Computed values

At the HSE06 level, Pd on the Ga site in GaAs (charge -1, spin 1, about C3v symmetry, nucleus: As with 3 Ga at 2.41 Å and 1 Pd at 2.46 Å, 2.46 Å from the atom with the most spin) (remark: the ground state is unsure; sensitive to the k-mesh; rough, as it's sensitive to the k-mesh; the isotropic part lacks core polarization; in a test radical the isotropic part was over 25% off the all-electron value) shows a smallest-magnitude principal value of the ⁷⁵As hyperfine tensor of -19.7 MHz, an arsenic-75 hyperfine tensor eigenvalue with the middle absolute value of -19.7 MHz and a ⁷⁵As hyperfine principal component Azz (largest in magnitude) of -27.4 MHz.